{"compound": "GaBNP", "space_group": "P3m1", "system": "+3.6% biaxial (0001) strain at constant perpendicular cell length", "method": "TPSS", "ΔE vs. the undeformed cell [meV atom⁻¹]": 35.64, "mean in-plane stress σ∥ (positive = tensile) [GPa]": 12.66}
{"compound": "Al3PAs2", "space_group": "P3m1", "system": "-2% biaxial strain in the (10-10) plane", "method": "GFN1-xTB (tight binding)", "ΔE vs. the undeformed cell [meV atom⁻¹]": 6.763, "mean in-plane stress σ∥ (positive = tensile) [GPa]": -2.557}
{"compound": "wurtzite InN", "space_group": "P63mc", "system": "+1.5% biaxial strain in the (0001) plane", "method": "GFN1-xTB (tight binding)", "ΔE vs. the undeformed cell [meV atom⁻¹]": 3.199, "mean in-plane stress σ∥ (positive = tensile) [GPa]": 1.938}
{"compound": "cubic KTaO3", "system": "+2.4% biaxial (001) strain at constant perpendicular cell length", "method": "DFT-PBEsol", "ΔE vs. the undeformed cell [meV atom⁻¹]": 21.79, "mean in-plane stress σ∥ (positive = tensile) [GPa]": 10.98}
{"compound": "ScInN2", "space_group": "P4/mmm", "system": "[001]–[110] shear strain: +3.6%", "method": "DFT-PBE", "ΔE vs. the undeformed cell [meV atom⁻¹]": 6.354, "shear component of the stress tensor [GPa]": 4.588}
{"compound": "zinc-blende ZnS", "system": "-3% biaxial strain parallel to (001)", "method": "PET-OMat-S (machine-learned potential)", "ΔE vs. the undeformed cell [meV atom⁻¹]": 10.96, "mean in-plane stress σ∥ (positive = tensile) [GPa]": -2.973}
{"compound": "rock-salt NaF", "space_group": "Fm-3m", "system": "+1% biaxial (001) strain at constant perpendicular cell length", "method": "WC", "ΔE vs. the undeformed cell [meV atom⁻¹]": 0.300, "mean in-plane stress σ∥ (positive = tensile) [GPa]": 1.142}
{"compound": "β-cristobalite SiO2", "space_group": "I-42d", "system": "-1.5% biaxial strain parallel to (001)", "method": "PET-OMAD-S (machine-learned potential)", "ΔE vs. the undeformed cell [meV atom⁻¹]": 0.844, "mean in-plane stress σ∥ (positive = tensile) [GPa]": -0.591}
{"compound": "Zn2STe", "space_group": "P-4m2", "system": "-1.5% biaxial strain parallel to (001)", "method": "LAK", "ΔE vs. the undeformed cell [meV atom⁻¹]": 3.512, "mean in-plane stress σ∥ (positive = tensile) [GPa]": -1.054}
{"compound": "LiF", "space_group": "Fm-3m", "system": "+3% uniaxial strain along [001]", "method": "PET-MAD-S 1.6 (machine-learned potential)", "ΔE vs. the undeformed cell [meV atom⁻¹]": 2.090, "σ (uniaxial, tension positive) [GPa]": 2.615}
{"compound": "alpha-Sn", "space_group": "Fd-3m", "system": "-2% uniaxial strain along [111]", "method": "PET-OMat-S (machine-learned potential)", "ΔE vs. the undeformed cell [meV atom⁻¹]": 2.769, "σ (uniaxial, tension positive) [GPa]": -1.208}
{"compound": "K2PtBr4", "space_group": "P4/mmm", "system": "-1% biaxial strain parallel to (001)", "method": "DFT-PBEsol", "ΔE vs. the undeformed cell [meV atom⁻¹]": 0.688, "mean in-plane stress σ∥ (positive = tensile) [GPa]": -0.304}
{"compound": "wurtzite GaN", "space_group": "P6_3mc", "system": "uniaxially strained by -2% along [0001]", "method": "PET-OMat-S (machine-learned potential)", "ΔE vs. the undeformed cell [meV atom⁻¹]": 5.250, "σ (uniaxial, tension positive) [GPa]": -6.975}
{"compound": "NiAs-type ScTe", "space_group": "P63/mmc", "system": "+2.4% uniaxial strain along [0001]", "method": "MACE-MPA-0 (machine-learned potential)", "ΔE vs. the undeformed cell [meV atom⁻¹]": 1.678, "σ (uniaxial, tension positive) [GPa]": 0.849}
{"compound": "BeZn2S2Se", "space_group": "P3m1", "system": "+3% biaxial strain in the (0001) plane, other dimensions held", "method": "PBEsol+U", "ΔE vs. the undeformed cell [meV atom⁻¹]": 15.68, "mean in-plane stress σ∥ (positive = tensile) [GPa]": 4.616}
{"compound": "Na2PtH4", "space_group": "I4/mmm", "system": "+2% biaxial (001) strain at constant perpendicular cell length", "method": "DFT (r2SCAN)", "ΔE vs. the undeformed cell [meV atom⁻¹]": 2.032, "mean in-plane stress σ∥ (positive = tensile) [GPa]": 1.220}
{"compound": "NiSi3P4", "space_group": "I-42m", "system": "+2% biaxial strain parallel to (001)", "method": "DFT-PBE", "ΔE vs. the undeformed cell [meV atom⁻¹]": 6.961, "mean in-plane stress σ∥ (positive = tensile) [GPa]": 3.109}
{"compound": "AlSb", "space_group": "F-43m", "system": "uniaxially strained by +2.25% along [111]", "method": "PET-OMat-S (machine-learned potential)", "ΔE vs. the undeformed cell [meV atom⁻¹]": 4.082, "σ (uniaxial, tension positive) [GPa]": 1.918}
{"compound": "GaAlN2", "space_group": "P4/mmm", "system": "uniaxially strained by -3% along [001]", "method": "PET-OMat-S (machine-learned potential)", "ΔE vs. the undeformed cell [meV atom⁻¹]": 6.921, "σ (uniaxial, tension positive) [GPa]": -8.592}
{"compound": "γ-CuTi-type TiAg", "system": "+3% biaxial strain parallel to (001)", "method": "EAM (force field)", "ΔE vs. the undeformed cell [meV atom⁻¹]": 5.454, "mean in-plane stress σ∥ (positive = tensile) [GPa]": 1.444}
{"compound": "SnSi3", "space_group": "P3m1", "system": "-1.6% biaxial strain parallel to (0001)", "method": "DFT (r2SCAN)", "ΔE vs. the undeformed cell [meV atom⁻¹]": 7.167, "mean in-plane stress σ∥ (positive = tensile) [GPa]": -3.123}
{"compound": "hcp Mg", "space_group": "P63/mmc", "system": "+1.5% biaxial strain in the (0001) plane", "method": "DFT-PBEsol", "remark": "doubtful", "ΔE vs. the undeformed cell [meV atom⁻¹]": 2.603}
{"compound": "wurtzite AlN", "space_group": "P6_3mc", "system": "uniaxially strained by -0.75% along [11-20]", "method": "TPSS", "ΔE vs. the undeformed cell [meV atom⁻¹]": 0.622, "σ (uniaxial, tension positive) [GPa]": -2.456}
{"compound": "CsAu", "space_group": "Pm-3m", "system": "+1.6% biaxial strain in the (110) plane", "method": "AM05", "ΔE vs. the undeformed cell [meV atom⁻¹]": 1.770, "mean in-plane stress σ∥ (positive = tensile) [GPa]": 0.473}
{"compound": "KLaS2", "space_group": "R-3m", "system": "+4.5% biaxial strain parallel to (0001)", "method": "PET-OMAD-S (machine-learned potential)", "ΔE vs. the undeformed cell [meV atom⁻¹]": 21.03, "mean in-plane stress σ∥ (positive = tensile) [GPa]": 2.374}
{"compound": "CaCN2", "space_group": "R-3m", "system": "+1.5% biaxial strain in the (0001) plane", "method": "DFT (r2SCAN)", "ΔE vs. the undeformed cell [meV atom⁻¹]": 1.904, "mean in-plane stress σ∥ (positive = tensile) [GPa]": 1.639}
{"compound": "rutile SnO2", "system": "-2.4% biaxial strain parallel to (001)", "method": "PET-MAD-S 1.6 (machine-learned potential)", "ΔE vs. the undeformed cell [meV atom⁻¹]": 14.54, "mean in-plane stress σ∥ (positive = tensile) [GPa]": -8.307}
{"compound": "tetragonal SiS2", "space_group": "I-42d", "system": "-4.5% biaxial strain in the (001) plane", "method": "PET-OMat-S (machine-learned potential)", "ΔE vs. the undeformed cell [meV atom⁻¹]": 6.997, "mean in-plane stress σ∥ (positive = tensile) [GPa]": -1.053}
{"compound": "TiSiC2", "space_group": "R3m", "system": "-1% biaxial strain in the (0001) plane", "method": "PET-MAD-S 1.6+D3(BJ) (machine-learned potential)", "ΔE vs. the undeformed cell [meV atom⁻¹]": 3.238, "mean in-plane stress σ∥ (positive = tensile) [GPa]": -4.518}
{"compound": "MgGeN2", "space_group": "R3m", "system": "-1.2% biaxial strain parallel to (0001)", "method": "PET-MAD-S 1.6 (machine-learned potential)", "ΔE vs. the undeformed cell [meV atom⁻¹]": 3.558, "mean in-plane stress σ∥ (positive = tensile) [GPa]": -4.147}
{"compound": "ZnSiN2", "space_group": "P3m1", "system": "+2% biaxial strain parallel to (10-10)", "method": "PET-OMAD-S (machine-learned potential)", "ΔE vs. the undeformed cell [meV atom⁻¹]": 9.259, "mean in-plane stress σ∥ (positive = tensile) [GPa]": 6.895}
{"compound": "PtS", "space_group": "P4_2/mmc", "system": "+1% strain along the [001] axis, no transverse cell relaxation", "method": "SevenNet-0 (machine-learned potential)", "ΔE vs. the undeformed cell [meV atom⁻¹]": 1.565, "σ (uniaxial, tension positive) [GPa]": 2.575}